crystal, symmetry, case, theory, remark, result, observed
dissociation of adsorbed NH3 into adsorbed NH2 and H on CH2CHCH2-precovered Ir(111) (2.9 CH2CHCH2 per nm²), -, supercell area of 1.03 nm², rev-vdW-DF2, not checked against measurements, reaction energy for separately adsorbed reactants and products 0.04 eV, -
gaseous TiCl(NH2), -, name: amidochlorotitanium, binary-encounter-Bethe (BEB) theory on G0W0 levels//ωB97X-D3(BJ), not checked against measurements, total electron-impact ionization cross section Q_ion(50 eV) 10.5 Å²; total electron-impact ionization cross section Q_ion(70 eV) 10.9 Å²; total electron-impact ionization cross section Q_ion(100 eV) 10.6 Å²; total electron-impact ionization cross section Q_ion(200 eV) 8.36 Å²; total electron-impact ionization cross section Q_ion(500 eV) 4.92 Å²; total electron-impact ionization cross section Q_ion(1000 eV) 2.99 Å², -
Ga2O3 in the amorphous state, -, "reaction Ga-O + NH3 → Ga-NH2 + H-O of one molecule with one Ga-O bond, attack at the Ga of one GaO6 unit, 2.01 Å bond taken as typical, leaving O shared by 3 Ga at 112° and 136° to this bond", PBE0-D3(BJ) on r2SCAN+rVV10 geometries, not checked against measurements; a learned potential made the glass; other bonds change too; the search is unsure in glasses with a metal; includes a lasting rearrangement of the glass, energy of the unreacted molecule adjacent to the bond vs. the isolated molecule and guest-free glass 1.04 eV, -
"F-substituted α-Al2O3(1-102) (initially bare, 8.2 O replaced per nm², 2 F per replaced O)", -, "reaction O(surface) + F2(g) → 2 F(surface) + 1/2 O2(g), 1.22 nm² supercell", rev-vdW-DF2//r2SCAN+rVV10, "not checked against measurements; a rebuilt layer, which a real surface needn't reach", average reaction energy from zero to this coverage -4.99 eV, -
pristine (-111) facet of m-HfO2, -, "N atom (bonded to 2 C and Ta; one of 3 alike) of intact adsorbed Ta(NMe2)5, adsorption density 0.76 nm⁻²", r2SCAN ΔSCF on r2SCAN+rVV10 geometries, "its lab check passed, but had no case like this; partly dissociated, with a bond stretched by over 18%", "N 1s core ionization energy (relative to the vacuum level of the surface with no adsorbate, calibrated using one experimental peak) 403.29 eV", -
isolated Au adatom at the B-type step (triangular microfacet) on Mg(0001), -, -, RPBE, "the same calculation in r2SCAN+rVV10 missed its lab check on metal adatoms; the adatom is metastable, as it's lower once it enters or rearranges the surface", energy change on adsorbing a free atom at the step's foot (negative if bound) -3.510 eV, -
ZrSi2, Cmcm, "K_Zr, chemical potentials bounded by the elemental phases or spontaneous vacancy formation, competing compounds not considered", r2SCAN, not checked against measurements, heat of solution of bulk potassium at the Zr-rich limit 4.66 eV; heat of solution of bulk potassium at the Si-rich limit 3.08 eV, -
gas-phase reaction HfCl2I2 + HI → HfClI3 + HCl, -, -, PBE0-D3(BJ)//ωB97X-D3(BJ), the same calculation in ωB97M-V missed its lab check on transition metals' reaction enthalpies, Δ_rH(298 K) 12.7 kJ/mol, -
"indium zinc oxide (amorphous, 1 In per 5 Zn)", -, "O atom (neighbours Zn at 1.94 Å (which has 4 O), Zn at 1.95 Å (4 O), Zn at 2.09 Å (5 O), In at 2.15 Å (5 O)), undefected host, quenched structure no. 4", HSE06 ΔSCF on r2SCAN geometries, not checked against measurements; a learned potential made the glass, O 1s binding energy relative to the average for oxygen in the defect-free film -0.13 eV, -
Si, -, "B_Si-Al_Si complex, spin magnetic moments of 1 and 0 μB in charge states -1 and -2, respectively", DD-r2SCAN, the pair isn't bound at some charges, double acceptor level (−/2−) above E_v 0.47 eV; double acceptor level (−/2−) below E_c 0.68 eV, -
Ni(PF3)4(g) + SiH2I2(g) → NiSi(s) + 4 PF3(g) + 2 HI(g), -, -, r2SCAN+rVV10//rev-vdW-DF2, "this method missed its lab check, putting depositions too far uphill", Gibbs free energy change at 200 °C for gaseous reactants and products each at 1 bar -0.27 eV, -
gas-phase reaction between CrO2Cl2 and CH3 yielding CrO2Cl and CH3Cl by abstraction, -, -, transition-state theory with Eckart tunneling on ωB97M-V//ωB97X-D3(BJ), not checked against measurements, log10 of the high-pressure-limit rate constant (cm³ molecule⁻¹ s⁻¹) at 100 °C -13.1; log10 of the high-pressure-limit rate constant (cm³ molecule⁻¹ s⁻¹) at 200 °C -12.9; log10 of the high-pressure-limit rate constant (cm³ molecule⁻¹ s⁻¹) at 300 °C -12.7; log10 of the high-pressure-limit rate constant (cm³ molecule⁻¹ s⁻¹) at 400 °C -12.6, -
gas-phase reaction Pt(CH3)2(CO)2 + HCOOH → Pt(HCOO)(CH3)(CO)2 + CH4, -, -, CCSD(T)//ωB97X-D3(BJ), "the same calculation in ωB97M-V missed its lab check on activation energies; its basis overbinds saddles with such heavy atoms, so the barrier is probably too low", H(TS) − H(separated reactants) at 298 K on the singlet (S = 0) surface 113.5 kJ/mol, -
gaseous La(vinyl)Cl2, -, name: dichloro(vinyl)lanthanum, binary-encounter-Bethe (BEB) theory on G0W0 levels//ωB97X-D3(BJ), not checked against measurements, "electron-impact ionization rate constant (Maxwellian EEDF, T_e = 2 eV) 5.7e-16 m³/s; electron-impact ionization rate constant (Maxwellian EEDF, T_e = 3 eV) 4.7e-15 m³/s; electron-impact ionization rate constant (Maxwellian EEDF, T_e = 5 eV) 2.9e-14 m³/s; electron-impact ionization rate constant (Maxwellian EEDF, T_e = 10 eV) 1.4e-13 m³/s", -
Zr, P6_3/mmc, "Li diffusion via vacancies, substitutional on the Zr site, paired with V_Zr", PBEsol on r2SCAN geometries, not checked against measurements, activation energy for migration within the (001) plane 0.54 eV; upper-bound activation energy for migration in three dimensions 0.68 eV; energy of the highest solute–vacancy exchange transition state above the lowest-energy solute–vacancy pair 0.54 eV; impurity–vacancy binding energy (positive if attractive) 0.06 eV, -
(111) face of TiN with NH filling all positions of the missing next nitrogen layer, -, "surface Ti atom (bonded to 5 N, and to O of the adsorbate; 1.1 Å below the adsorbate-free surface's top heavy atom; one of 3 alike) beside reacted CO2 (turned into CHNO2 (with NH from the slab, on Ti)), adsorption density 1.08 nm⁻²", RPBE ΔSCF on r2SCAN+rVV10 geometries, "its lab check passed, but had no case like this; an idealized termination; its calibration, in a metal, may not carry over; other products may be lower", Ti 2p3/2 core-level binding energy relative to E_F (calibrated against one experimental peak) 454.84 eV, -
pristine Al(111) after an uptake of 7.3 O atoms nm⁻², -, "recoil ejection of Al from the surface, kick along the outward normal to Al, 8 Al-Al and 2 Al-O bonds to the surface, 0.70 Å below the highest atom, 0.83 nm² cell at 0 K, one trajectory at 7.078 eV recoil", r2SCAN molecular dynamics, -, local magnetic moment in the atomic spheres of the Al at 7.66 fs 0.00 Bohr magnetons; local magnetic moment in the atomic spheres of the Al at 15.56 fs 0.00 Bohr magnetons; local magnetic moment in the atomic spheres of the Al at 22.34 fs 0.00 Bohr magnetons; local magnetic moment in the atomic spheres of the Al at 31.13 fs 0.00 Bohr magnetons; local magnetic moment in the atomic spheres of the Al at 41.13 fs 0.00 Bohr magnetons; local magnetic moment in the atomic spheres of the Al at 50.77 fs 0.00 Bohr magnetons, -
amorphous Ti36W24N40, -, melt-quenched, PBEsol, "its elements have begun to separate, so it may depend on the cell's size; a learned potential made the glass", characteristic distance from W to its nearest W neighbour 2.61 angstrom; typical W–Ti distance (closest Ti to each W) 2.74 angstrom; typical W–N distance (closest N to each W) 2.04 angstrom; characteristic distance from Ti to its nearest Ti neighbour 2.78 angstrom; typical Ti–N distance (closest N to each Ti) 1.99 angstrom; characteristic distance from N to its nearest N neighbour 2.69 angstrom, -
"fluorinated rutile SnO2(110), with 9.3 F per nm²", -, "top Sn atom (originally bonded to 5 O and 1 F) carrying 1 DME (DME = 1,2-dimethoxyethane), 1.29 nm² cell", r2SCAN+rVV10, a state may be metastable; sensitive to the slab's thickness, net Bader charge on the Sn atom 2.59 e; summed ligand Bader charge 0.15 e; outward shift of the Sn atom 0.09 angstrom; shortest Sn–surface bond length 2.02 angstrom; number of bonds anchoring the tin atom to the surface that remain 5, -
TaAl3, I4/mmm, "D022 structure, in hydrostatic tension", r2SCAN, not checked against measurements, theoretical strength in hydrostatic tension at the first true-stress peak 24.6 GPa; mean linear engineering strain corresponding to the ideal strength 16 %; normalised ideal triaxial strength σ_max/(3B) 0.057, -
the gas-phase silylation SnCl2 + SiHCl3 → Sn(SiCl3)Cl + HCl, -, -, transition-state theory with Eckart tunneling on r2SCAN-D4//ωB97X-D3(BJ), not checked against measurements, log10 of the high-pressure-limit rate constant (cm³ molecule⁻¹ s⁻¹) at 100 °C -30.6; log10 of the high-pressure-limit rate constant (cm³ molecule⁻¹ s⁻¹) at 200 °C -27.2; log10 of the high-pressure-limit rate constant (cm³ molecule⁻¹ s⁻¹) at 300 °C -24.9; log10 of the high-pressure-limit rate constant (cm³ molecule⁻¹ s⁻¹) at 400 °C -23.4, -
h-BN, -, "V_N-C_B complex, at the experimental lattice parameters, charge state 0", r2SCAN, "such values missed their lab check, which had only other elements", "initial-state B 1s BE shift vs. pristine bulk (one atom at 1.9 Å from the defect center, lower-valued of 2 distinct environments there) 0.36 eV; initial-state chemical shift of the boron 1s binding energy, referenced to the perfect lattice, for the atom with the higher value of 2 distinct kinds lying 1.9 Å from the centre of the defect 0.44 eV; initial-state B 1s core-level binding-energy shift relative to the perfect crystal, averaged over 2 atoms 2.5 Å from the defect center 0.33 eV; initial-state B 1s BE shift vs. pristine bulk (one atom, 3.1 Å from defect center) 0.18 eV; initial-state B 1s BE shift vs. pristine bulk (one atom, 3.2 Å from defect center) 0.17 eV; initial-state B 1s BE shift vs. pristine bulk (one atom, 3.8 Å from defect center) -0.41 eV", -
Si3H8* → SiH3SiH2* + SiH3* on silicon-terminated tetragonal WSi2(112) with 12.9 preadsorbed O/nm², -, supercell area of 1.24 nm², r2SCAN+rVV10//rev-vdW-DF2, "the same calculation in rev-vdW-DF2 missed its lab check on clean surfaces' barriers; the surface itself rearranges; it may split as it lands; the layer rearranges into a higher form than its reference, and a lower one may exist; may include a further rebuilding of the surface; a lower path may have been missed; no saddle, and the path may rise further", ΔE_max of the proposed path vs. adsorbed reactant 2.95 eV, -
TaC, Fm-3m, one Br atom captured by the Ta monovacancy, RPBE on rescaled r2SCAN geometries, "not checked against measurements; the small cell strains the interstitial, raising its energy", log₁₀(N_vac/N_host) for a trapped Br fraction of 0.5 at T = 100 °C -68.2; log₁₀(N_vac/N_host) for a trapped Br fraction of 0.5 at T = 400 °C -38.1; log₁₀(N_vac/N_host) for a trapped Br fraction of 0.5 at T = 800 °C -24.2, -
"m-WO3(001), clean surface", -, "etch step Cl2(g) → Cl (on 1 O) + Cl (on 1 W) (Cl2 breaking its Cl-Cl bond), 1.08 nm² supercell", RPBE//r2SCAN+rVV10, not checked against measurements, "barrier height measured from the adsorbed state 1.70 eV; energy of the transition state relative to the isolated reactants 1.95 eV; reverse activation barrier, E_a,rev 0.27 eV; highest overall barrier between any state and a later state on the energy profile 1.95 eV", -
all-amorphous SiO2-on-InGaZnO4 stack, -, O atom (bonded to 2 Si at 1.79 to 1.91 Å and 1 In at 2.19 Å; 2.4 Å from the defect's centre; 0.4 Å into the amorphous SiO2 from the interface) at interstitial O (charge -2; 1.6 Å into the amorphous SiO2 from the interface) in a stack, HSE06 ΔSCF, atoms' shifts narrowly missed their lab check; one small model of the interface; includes a wider rearrangement of the stack; atoms move off their sites, defect-induced shift in the O 1s binding energy of the same atom -2.66 eV, -
the reaction Si2Cl6* → SiCl2SiCl3* + Cl* on Si-terminated NiSi2(111) precovered with 5.2 CH2CHCH2 per nm², -, 1.15 nm² cell, optB88-vdW//rev-vdW-DF2, "the same calculation in rev-vdW-DF2 missed its lab check on clean surfaces' barriers; the layer has a lower arrangement that the search missed; the surface itself rearranges; the search may have missed a lower arrangement of the layer; the barrier may be too low, as DFT didn't follow the whole path", transition-state energy relative to the gas-phase reactant 1.26 eV, -
Ni(301), Fm-3m, unreconstructed (100) vicinal, PBEsol, not checked against measurements, WF 4.70 eV, "Ni (fcc, Fm-3m): work function = 5 eV (photoelectric)"
NbC, Fm-3m, "dissolved Y, rich limits set by the pure elements or spontaneous vacancies, ignoring other compounds", optB86b-vdW on r2SCAN geometries, the same calculation in r2SCAN missed its lab check; this route is in doubt, "equilibrium activation energy Q for diffusion via Nb vacancies in the Nb-rich limit, measured from its lowest-energy site 8.56 eV; equilibrium activation energy for diffusion by the Nb vacancy mechanism, relative to its most stable site (C-rich limit) 8.44 eV", -
"P atom on the Si site of a Si dangling bond backed by three C, near the interface of Al2O3 on 4H-SiC(0001)", -, "0.9 Å inside 4H-SiC from interface 1, Al2O3/4H-SiC on the (0001) Si face", r2SCAN, one site in one model; one charge is only metastable; the same calculation in HSE06 missed its lab check, "E_t − E_v (+2/+1), 4H-SiC -0.42 eV; E_t − E_v (0/-1), 4H-SiC 3.51 eV; E_t − E_v (0/-2), 4H-SiC 3.30 eV; E_t − E_v (-1/-2), 4H-SiC 3.09 eV", -
Mo thermal ALD on Mo(111) with MoO2I2 as the precursor and B2H6 as the co-reactant, -, "doses: 10 Pa for 2 s then 100 Pa for 10 s, with 5 s purges", a mean-field microkinetic model on r2SCAN+rVV10//rev-vdW-DF2 (worse than guessing on published processes), "this model missed its lab check; a real surface may go on oxidising; saturation is unsure, as dense layers rebuild the surface; no growth of Mo, with solid B6O favoured; that may be false, as this functional puts deposition too far uphill; the precursor alone deposits more if its residues can form a compound", net Mo growth per cycle at 300 °C 0.00 atoms/nm², -
NbN, P-6m2, "Zn diffusion via vacancies, N-site species + V_N pair, chemical-potential range cut off by elemental precipitation or spontaneous vacancies, stability against other compounds not imposed", r2SCAN, this method missed its lab check; diffusion in real samples may be far faster, "activation energy of diffusion with equilibrium vacancies, Nb-rich 4.46 eV; activation energy of diffusion with equilibrium vacancies, N-rich 7.12 eV", -